Computed values

When Si on Hf's site near the interface of monoclinic HfO2(001) on amorphous SiO2 (1.3 Å into the monoclinic HfO2 from interface 1, at a site bonded to 7 O) is calculated with HSE06 (remark: one site in one model; a metastable level; this method missed its lab check; includes rebonding), the vertical level above valence band of monoclinic HfO2 (charge -1 to 0) is 2.21 eV, the relaxation energy after the vertical transition (charge -1 to 0) is 3.26 eV and the mass-weighted displacement ΔQ between the charge states (0/-1) is 8.7 amu^½ Å.